DFT results

Crystal & System & Theory & Remark & Binding energy (positive if bound) relative to a free H atom and a free OH radical (charge +1 before and after) [eV] \\
\hline
O vacancy with added H and OH near the interface of nitrided SiO2 on the polar faces of 4H-SiC & 0.9 Å into the amorphous SiO2 from interface 1, the Si face, (0001), of 4H-SiC against nitrided SiO2 & HSE06 & one site in one model; a lower structure may be missing; its rebonding leaves an atom further out short of a bond; the defect moves or rebonds away from this site; not checked against measurements & 6.78 \\